With PET-OMAD-S (machine-learned potential), we obtain for the strontium nickel germanide SrNi2Ge2 (space group I4/mmm) a volume of 17.3 Å3/atom.
Calculations on lithium orthotitanate (space group Cmcm) (+0.5% axial strain in the [001] direction) with rigid-ion Morse (force field) yield an E(ε) − E(0) of 0.095 meV per atom and an applied uniaxial stress (σ > 0 for tension) of 0.617 GPa.